Computed values

We ran transition-state theory on rev-vdW-DF2//r2SCAN+rVV10 (no better than guessing on published processes) on the initial uptake of HfCl4 after the inhibitor 3-hexyne (100 Pa; a full layer wherever it stays) on bare TiN(100) versus amorphous SiO₂ with 4.1 OH per nm² (precursor at 10 Pa) (remark: this method missed its lab check on sticking probabilities; first steps on ideal surfaces, not a film's selectivity; one patch of a glass that a learned potential made; the slab has a lower form; this approach missed its lab check on selectivity; uptake on TiN(100) may be too low) and found that its base-10 logarithm of the TiN(100)-to-SiO₂ uptake rate ratio at 150 °C is 0.1 and its base-10 logarithm of the TiN(100)-to-SiO₂ uptake rate ratio at 250 °C is 0.4.